First-principles data

Task: estimate the r²SCAN+rVV10 result for Y4Sb3Te in Pmmm.
Answer: electrons per atom (filled shells, Y 4d) 2.0, band centre from the Fermi level (filled shells, Y 4d) -3.20 eV, electrons per atom (filled shells, Sb 5s) 1.5, band centre from the Fermi level (filled shells, Sb 5s) -9.72 eV, electrons per atom (filled shells, Sb 5p) 3.9 and band centre from the Fermi level (filled shells, Sb 5p) -2.83 eV

Task: estimate the DFT-r2SCAN result for Mn3Ni in P63/mmc.
Answer: electrons per atom (filled shells, Mn 3d) 5.6, band centre from the Fermi level (filled shells, Mn 3d) -3.30 eV, electrons per atom (filled shells, Ni 3d) 8.9 and band centre from the Fermi level (filled shells, Ni 3d) -2.20 eV

Q: What does DFT-r2SCAN give for Mg5Sn2Ge2 in Cmce?
A: The electrons per atom (filled shells, Ge 4p) is 4.0 and the band centre from the Fermi level (filled shells, Ge 4p) is -3.14 eV.

Task: estimate the DFT-r2SCAN result for Pd4AlSb in Pnma.
Answer: electrons per atom (filled shells, Pd 4d) 9.4, band centre from the Fermi level (filled shells, Pd 4d) -3.30 eV, electrons per atom (filled shells, Al 3p) 2.1, band centre from the Fermi level (filled shells, Al 3p) -3.81 eV, electrons per atom (filled shells, Sb 5s) 1.6 and band centre from the Fermi level (filled shells, Sb 5s) -10.21 eV

Task: estimate the DFT-r2SCAN result for Mg2RhAu5 in Pbam.
Answer: electrons per atom (filled shells, Rh 4d) 8.8, band centre from the Fermi level (filled shells, Rh 4d) -1.82 eV, electrons per atom (filled shells, Au 5d) 9.7 and band centre from the Fermi level (filled shells, Au 5d) -4.93 eV

Task: estimate the DFT-r2SCAN result for Ru5GaGe4 in P4/mmm.
Answer: electrons per atom (filled shells, Ru 4d) 7.5, band centre from the Fermi level (filled shells, Ru 4d) -2.65 eV, electrons per atom (filled shells, Ga 4s) 1.0, band centre from the Fermi level (filled shells, Ga 4s) -7.70 eV, electrons per atom (filled shells, Ga 4p) 2.0 and band centre from the Fermi level (filled shells, Ga 4p) -4.34 eV

Q: What does DFT-r2SCAN give for La2RhGe2 in C2/m?
A: The electrons per atom (filled shells, Ge 4s) is 1.3, the band centre from the Fermi level (filled shells, Ge 4s) is -8.34 eV, the electrons per atom (filled shells, Ge 4p) is 2.9 and the band centre from the Fermi level (filled shells, Ge 4p) is -2.27 eV.

Task: estimate the DFT-r2SCAN result for Li6Si2O7 in P-421m.
Answer: electrons per atom (filled shells, Si 3p) 0.9, band centre from the valence band top (filled shells, Si 3p) -3.64 eV, electrons per atom (filled shells, O 2p) 5.3 and band centre from the valence band top (filled shells, O 2p) -2.05 eV